## BaMg2Sb2 (P-3m1)
r2SCAN+rVV10 results
energy of formation: -0.96 eV per atom

## SrPd2P2 (I4/mmm), neutral P vacancy, P-rich
DFT (r2SCAN) results
defect formation energy: 1.82 eV

## Pb5O4(SO4) (P21/c), Cl on O's site, site 4e at 0.14 0.67 0.21
r2SCAN with HSE06 band edges results
remark: further charges may be stable
transition level above valence band (+1/0): 3.01 eV
transition level below conduction band (+1/0): 0.44 eV

## CaCu3Ir4O12 (Im-3)
DFT (r2SCAN) results
energy of formation: -1.07 eV per atom

## B-Ta2O5 (C2/c), Ru on Ta's site
hybrid DFT (HSE06) results
zero phonon line (electron capture at charge 0): 2.42 eV
relaxation energy (electron capture at charge 0): 0.79 eV
mean phonon energy (electron capture at charge 0): 90 meV
lower bound on the Huang Rhys factor (electron capture at charge 0): 8.7
classical barrier to nonradiative capture (electron capture at charge 0): 0.85 eV
emission peak if radiative (electron capture at charge 0): 1.63 eV

## RbBF$_{4}$ (Pnma), (001) surface, top layer F, then F and Rb
DFT (r2SCAN) results
outer atoms move out from slab middle (F): -0.02 Å

## CaAl$_{2}$SiO$_{6}$ (Cc), P atom occupying a Si lattice site, at the allowed chemical potentials that minimize its formation energy
r2SCAN with HSE06 band edges results
formation energy with Fermi level in mid gap: 0.99 eV

## YbTaO4 (P2/c), (010) surface, ending in 2 O over Yb
DFT (r2SCAN) results
tensile surface stress averaged over directions: 1.5 N/m

## AgCu$_{2}$TaSe$_{4}$ (P-42m), (101) surface, top layer a half layer of AgCuSe$_{2}$, then Se
r2SCAN+rVV10 results
outer atoms move out from slab middle (Se): -0.04 Å
outer atoms move out from slab middle (Cu): -0.31 Å
outer atoms move out from slab middle (Ag): -1.93 Å

## hexagonal Sb$_{2}$Te, isolated Ge solute atom
r2SCAN+rVV10 results
remark: it replaces Sb
heat of solution at saturation: -0.11 eV
change of volume: -10.1 Å³ per solute atom

## Ca$_{2}$ZnCrN$_{4}$ (Pmn2$_{1}$), (110) surface, top layer Zn, then N
DFT (r2SCAN) results
tensile surface stress averaged over directions: 0.2 N/m

## AgZn$_{2}$InTe$_{4}$ (I-42m), N atom occupying a Te lattice site
DD-RSH-CAM results
transition level above valence band (0/-1): 0.05 eV
transition level below conduction band (0/-1): 1.84 eV